{"compound": "theta-Al2O3", "system": "Hf-vacancy pair (Hf_Al–V_Al), defect charge -1, electron spin 1/2, sites Al (CN 4, ⟨Al–O⟩ = 1.77 Å) and Al (CN 6, ⟨Al–O⟩ = 1.93 Å), point symmetry close to Cs", "method": "PBEsol on HSE06 geometries", "N↑ − N↓ summed over all Al atoms [electrons]": -0.01, "N↑ − N↓ summed over all Hf atoms [electrons]": 0.00, "N↑ − N↓ summed over all O atoms [electrons]": 1.01}
{"compound": "AlN", "system": "Mg-vacancy pair (Mg_Al–V_Al), net charge 0, S = 1 spin state, roughly Cs-symmetric", "method": "DD-PBE0 on HSE06 geometries", "remark": "the ground state is unsure; may be spin-contaminated", "N↑ − N↓ summed over all Al atoms [electrons]": 0.02, "N↑ − N↓ summed over all Mg atoms [electrons]": 0.00, "N↑ − N↓ summed over all N atoms [electrons]": 1.98}
{"compound": "rutile GeO2", "space_group": "P42/mnm", "system": "Al on Ge's site next to Al on Ge's site, charge -1, spin 1/2, about Cs symmetry", "method": "r2SCAN on HSE06 geometries", "N↑ − N↓ summed over all Al atoms [electrons]": -0.01, "N↑ − N↓ summed over all Ge atoms [electrons]": -0.03, "N↑ − N↓ summed over all O atoms [electrons]": 1.04}
{"compound": "HfZrO4", "space_group": "No. 7", "system": "Al-N pair (Al_Hf–N_O), ferroelectric orthorhombic phase with alternating (001) planes of Hf and Zr, q = +1, S = 1/2, at the O site neighboring 2 Hf and 1 Zr at 2.11 Å on average, near-C1 symmetry", "method": "HSE", "N↑ − N↓ summed over all Al atoms [electrons]": 0.00, "N↑ − N↓ summed over all Hf atoms [electrons]": 0.01, "N↑ − N↓ summed over all N atoms [electrons]": 0.81, "N↑ − N↓ summed over all O atoms [electrons]": 0.18, "N↑ − N↓ summed over all Zr atoms [electrons]": 0.00}
{"compound": "C", "space_group": "Fd-3m", "system": "Al on C's site next to a vacancy of C, charge 0, spin 1/2, about Cs symmetry", "method": "PBEsol on HSE06 geometries", "N↑ − N↓ summed over all Al atoms [electrons]": 0.03, "N↑ − N↓ summed over all C atoms [electrons]": 0.97}
{"compound": "hexagonal La2O3", "space_group": "P-3m1", "system": "Al on La's site next to a vacancy of O, charge +1, spin 1/2, on the O site with 6 La at a mean 2.73 Å, about Cs symmetry", "method": "r2SCAN on HSE06 geometries", "N↑ − N↓ summed over all Al atoms [electrons]": 0.01, "N↑ − N↓ summed over all La atoms [electrons]": 0.72, "N↑ − N↓ summed over all O atoms [electrons]": 0.28}
{"compound": "4H-SiC", "system": "Al-Mg pair (Al_Si–Mg_Si), 4H, charge state -1, S = 1, Si(h) and Si(k) sites, approx. Cs symmetry", "method": "r2SCAN on HSE06 geometries", "N↑ − N↓ summed over all Al atoms [electrons]": 0.01, "N↑ − N↓ summed over all C atoms [electrons]": 1.84, "N↑ − N↓ summed over all Mg atoms [electrons]": 0.11, "N↑ − N↓ summed over all Si atoms [electrons]": 0.04}
{"compound": "monoclinic ZrO2", "space_group": "P21/c", "system": "Al on Zr's site next to N on O's site, charge +1, spin 1/2, on the O site with 3 Zr at a mean 2.09 Å, about C1 symmetry", "method": "HSE", "remark": "this charge is never the stable one", "N↑ − N↓ summed over all Al atoms [electrons]": 0.00, "N↑ − N↓ summed over all N atoms [electrons]": 0.79, "N↑ − N↓ summed over all O atoms [electrons]": 0.21, "N↑ − N↓ summed over all Zr atoms [electrons]": 0.00}
{"compound": "GaN", "system": "Al-Mg pair (Al_Ga–Mg_Ga), q = 0, S = 1/2, approximately C1 symmetry", "method": "HSE", "remark": "may not be the lowest state of this charge; not fully relaxed; the cell is far too small for this state", "N↑ − N↓ summed over all Al atoms [electrons]": 0.00, "N↑ − N↓ summed over all Ga atoms [electrons]": -0.08, "N↑ − N↓ summed over all Mg atoms [electrons]": 0.00, "N↑ − N↓ summed over all N atoms [electrons]": 1.08}
{"compound": "β-Si3N4", "space_group": "No. 176", "system": "Al-B pair (Al_Si–B_Si), q = -1, S = 1/2, approximate Cs symmetry", "method": "PBEsol on HSE06 geometries", "N↑ − N↓ summed over all Al atoms [electrons]": 0.00, "N↑ − N↓ summed over all B atoms [electrons]": -0.01, "N↑ − N↓ summed over all N atoms [electrons]": 0.99, "N↑ − N↓ summed over all Si atoms [electrons]": 0.02}
{"compound": "MgO", "system": "Al-vacancy pair (Al_Mg–V_Mg), q = 0, S = 1/2, approximate Cs symmetry", "method": "HSE", "remark": "HSE06, which gave the structure, may spread the hole too far; its structure isn't quite that of the measured centre", "N↑ − N↓ summed over all Al atoms [electrons]": 0.00, "N↑ − N↓ summed over all Mg atoms [electrons]": -0.02, "N↑ − N↓ summed over all O atoms [electrons]": 1.02}